Simulation summary

1. subsurface interstitial O under the Co/Si-terminated CoSi2(110) surface, 1.2 O atoms/nm², most stable site up to 2.15 Å deep: rev-vdW-DF2 O vibrational frequency (lowest of three modes, frozen lattice) 194 cm⁻¹, intermediate frequency among the three frozen-host vibrational modes of the oxygen atom 456 cm⁻¹, O vibrational frequency (highest of three modes, frozen lattice) 741 cm⁻¹
2. transition state for O penetration into the Pt(111) surface, the most weakly bound atom of an adsorbed layer of 10.6 O atoms/nm² (5 per cell), with the others left on the surface, between its most stable site on the surface and that up to 2.15 Å deep: rev-vdW-DF2 (remark: the layer reconstructs the surface, and other reconstructions may be lower) vibrational wavenumber of O in the frozen host (lower of two modes normal to the path) 340 cm⁻¹, higher of the two O vibrational frequencies perpendicular to the path (host atoms fixed) 490 cm⁻¹
3. an extra O atom in amorphous Ru50Zr50, in one cell, at the most stable site, with nearby atoms Zr 2.18, Zr 2.18, Zr 2.22, Ru 2.23, Zr 2.33, Zr 2.60 Å away: DFT (r2SCAN) (remark: a learned potential made the glass) O vibrational frequency (frozen host, lowest of three modes) 274 cm⁻¹, partial-Hessian vibrational frequency (only the O atom displaced, middle of three modes) 377 cm⁻¹, O vibrational frequency (frozen host, highest of three modes) 432 cm⁻¹
4. transition state for O penetration into the Ru(10-11) surface, the most weakly bound atom of an adsorbed layer of 15.1 O atoms/nm² (10 per cell), with the others left on the surface, between its most stable site up to 2.15 Å deep and that 2.15 to 4.3 Å deep: rev-vdW-DF2 vibrational wavenumber of O in the frozen host (lower of two modes normal to the path) 562 cm⁻¹, higher of the two O vibrational frequencies perpendicular to the path (host atoms fixed) 699 cm⁻¹